Simulation summary

Calculations on a neutral O vacancy (site 2 of 5) in PbGe4O9 (space group C2) (28-atom cell, from the pure elements) with HSE06 (remark: doubtful: it includes the strain energy of another functional's geometry) yield a defect formation energy of 3.92 eV.

With vdW-DF-cx, we obtain for a neutral Po vacancy (V_Po) (site 2 of 2) in Cs3 Po1 Se1 (space group P6̄) (30-atom cell, from the pure elements) (remark: doubtful: it includes the strain energy of another functional's geometry) a defect formation energy of 2.42 eV.

Calculations on a neutral Sc vacancy (V_Sc) (14-fold site) in P4 Rh7 Sc3 (space group C2/m) (28-atom cell, from the pure elements) with PET-MAD-S 1.6 (machine-learned potential) yield a defect formation energy of 3.93 eV.

With PET-OMat-S (machine-learned potential), we obtain for a neutral Ca self-interstitial (Caᵢ) in Ca2 Cu3 Ge4 Zn1 (space group P4̄m2) (30-atom cell, from the pure elements) a defect formation energy of 2.59 eV.

With r2SCAN+D3(BJ)-ATM, we obtain for a neutral P antisite on the In site (P_In) (next to 4 As) in As6 In8 P1 Sb1 (space group Fmm2) (32-atom cell, from the pure elements) (remark: doubtful: it includes the strain energy of another functional's geometry) a defect formation energy of 2.62 eV.

Calculations on a neutral Rb vacancy (V_Rb) in Ag1 I2 Rb1 (space group I4̄m2) (36-atom cell, from the pure elements) with r2SCAN yield a defect formation energy of 3.81 eV.

With r2SCAN-L, we obtain for a neutral Fe vacancy (V_Fe) in Ba3 Ca1 Fe2 O9 (space group P3̄m1) (30-atom cell, from the pure elements) (remark: doubtful: it includes the strain energy of another functional's geometry) a defect formation energy of 9.55 eV.

With BEEF-vdW, we obtain for a neutral Pd-on-Y antisite (site 1 of 2) in Y3Pd12In (space group P4/mmm) (32-atom cell, from the pure elements) (remark: doubtful: it includes the strain energy of another functional's geometry) a defect formation energy of 3.17 eV.